DFT results

We ran DD-PBE0 on HSE06 geometries on the C_O-Y_Zr complex in monoclinic zirconia (space group P2_1/c) (charge 0, spin 1/2, on the O site with 3 Zr at a mean 2.09 Å, about C1 symmetry, nucleus: Zr with 7 O at 2.04 to 2.28 Å, 3.17 Å from the atom with the most spin) and found that its CQ(⁹¹Zr) is -29.8 MHz and its net unpaired spin inside the atomic Voronoi polyhedron is 0.012 electrons.